Simulation summary

tetragonal NH4TlCl4 (space group I41/a)
functional: r2SCAN+rVV10
hydrostatic pressure coefficient of the energy gap: -14.9 meV/GPa
calculated derivative of the band gap with respect to ln V: 0.25 eV
calculated volume deformation potential of the minimum direct band gap: 0.25 eV
modulus of hydrostatic compression: 17.0 GPa

hexagonal Mg10Ag3Au3 (space group P-62m)
functional: DFT (r2SCAN)
reflectance at a wavelength of 450 nm: 81 %
reflectance at a wavelength of 550 nm: 82 %
reflectance at a wavelength of 633 nm: 83 %
reflectance at a wavelength of 650 nm: 83 %